Formula  Space group  Method  Remark  Formation enthalpy [eV per atom]
barium indium oxide (Ba2In2O5)  C2/m  DFT-PBEsol  -  -2.1
Zr2N  I41/amd  SevenNet-0 (machine-learned potential)  -  -1.2
SrCa3Au4Sb4  Fmm2  DFT-r2SCAN  -  -0.9
CaZrIr2  P4/mmm  DFT-r2SCAN  -  -0.7
ZnGeS2  R3m  rev-vdW-DF2  -  -0.6
HfNiAg  I4mm  DFT-PBEsol  -  -0.3
BaPtAu4  Cmmm  DFT-PBEsol  -  -0.5
Sc2ZrN3  I4/mmm  rVV10  doubtful: it includes the strain energy of another functional's geometry  -2.0
Mg3Cd2Se5  R-3m  DFT-PBEsol  -  -0.9
Pt5SiP  P4/mmm  BLYP  -  -0.2
Sn3Te4  R-3m  DFT (LDA)  doubtful: it includes the strain energy of another functional's geometry  -0.2
Pb4Si3C  P3m1  PET-OMAD-S (machine-learned potential)  -  0.8